Calculated properties

We ran r2SCAN on the Ni-Cu-Zn-Ga compound Ni2Cu4Zn5Ga2 (R-3m, no. 166) and found that its atomic volume is 12.8 Å³/atom.
When hafnium zirconium germanide (HfZr4Ge3) (I4/mcm, no. 140) is calculated with r2SCAN, the bulk modulus K is 130 GPa.
We ran r2SCAN on the (30-1) facet of sodium titanium tantalum nitride (NaTi2Ta2N5) (C2/m, no. 12) and found that its work function Φ is 2.39 eV.
When NiRu8Zn7Sb8 (Fm-3m) is calculated with r²SCAN+rVV10, the G is 72 GPa and the E-modulus is 184 GPa.
When the Ni-Pt-Ga compound Ni2PtGa3 (P-3m1, no. 164) (spin polarisation off) is calculated with r2SCAN, the heat of formation is -0.39 eV atom⁻¹.
When nickel nitride (Ni8N) (Pmma, no. 51) is calculated with r2SCAN, the atomic volume is 10.3 Å³/atom.
When barium iridium oxide (Ba2IrO6) (Fm-3m, no. 225) is calculated with r2SCAN, the G is 24 GPa and the E-modulus is 63 GPa.
When MgInO(PO4) (Pnnm, no. 58) is calculated with HSE06, the theoretical bandgap is 4.39 eV.
We ran r2SCAN on Zr4Pt2C3 (P-3m1) and found that its density ρ is 9.74 g/cm^3, its E_compound − E_competing phases is 191 meV/atom, its cohesive energy E_c is 7.19 eV atom⁻¹ and its DOS at E_F is 0.41 per eV per atom.
When cesium erbium oxide (CsErO2) (P6_3/mmc, no. 194) is calculated with r2SCAN, the bulk modulus K is 91 GPa.
We ran r²SCAN+rVV10 on GeAs4S8 (F-43m, no. 216) and found that its atomic volume is 22.3 Å³/atom.
When titanium vanadium antimonide (TiVSb4) (P2/m, no. 10) is calculated with r2SCAN, the atomic volume is 24.6 Å³/atom.
We ran r2SCAN on lithium magnesium rhodium fluoride (LiMg2RhF8) (P-42_1m, no. 113) and found that its density ρ is 3.90 g/cm^3 and its cohesive energy E_c is 4.49 eV atom⁻¹.
We ran r2SCAN on BeCdSi2As4 (I-4) and found that its bulk modulus K is 75 GPa.
When NiSbAs (P213) is calculated with r2SCAN, the density ρ is 7.81 g/cm^3, the E_compound − E_competing phases is 38 meV/atom, the cohesive energy E_c is 3.54 eV atom⁻¹ and the DOS at E_F is 0.27 per eV per atom.
When Cd2TeI2 (I-4m2, no. 119) is calculated with HSE06, the theoretical E_g (direct) is 2.44 eV and the theoretical fundamental gap including spin–orbit effects is 2.13 eV.
We ran r²SCAN+rVV10 on the (010) facet of cesium gold hydride (Cs2AuH2) (P2_1/m, no. 11) and found that its ionization potential is 3.45 eV.
We ran r²SCAN, against HSE06's band edges on v(O) in lanthanum neodymium oxide (La5Nd3O12) (P3m1, no. 156) (remark: 4f levels left out) and found that its depth of the V_O donor level below the conduction band edge is 0.99 eV.
When alpha-germanium monosulfide is calculated with optB86b-vdW, the heat of formation is -0.34 eV atom⁻¹. Experiment gives it a formation enthalpy of -69 kJ/mol (orthorhombic).
When Ca3Ag4ZnAs4S12 (R3, no. 146) is calculated with r2SCAN, the net magnetic moment μ is 0.00 μB/atom.
We ran r²SCAN+rVV10 on the (20-1) surface of InTeI (P21/c) and found that its γ_surf is 0.18 J m-2.
We ran HSEsol on Pb12Ti11TcO35F (Fmm2, no. 42) and found that its theoretical bandgap is 2.27 eV.
We ran r2SCAN on v(Zn)^{0} in Hf-Au-Zn compound Hf4Au2Zn (Cmmm, no. 65) and found that its change in net magnetic moment per vacancy is 0.00 μB.
When strontium samarium gallium oxide (SrSmGaO4) (Pna2_1, no. 33) is calculated with r2SCAN (remark: or more), the m_h* along the heaviest direction is 50 m_0.